We ran r2SCAN on AlGa$_2$ZnBa (space group No. 119) (+2% uniaxial deformation along [001]) and found that its electronic DOS in a window of about ±0.2 eV centered on the Fermi energy is 0.309 states/eV per atom, its energy relative to the unstrained structure is 1.691 meV per atom and its σ$_{uniaxial}$ (tensile > 0) is 1.246 GPa.